Calculated properties

* bare Pt(111), ordered monolayer of the alcohol C12H26O (R-OH → RO* + ½ H2, R = dodecyl), 3.75 molecules per nm², 1 per cell: rev-vdW-DF2 (remark: this kind of calculation missed its lab check) monolayer height, measured from the uncoated surface's highest atom to the molecules' highest atom with H omitted 11.7 Å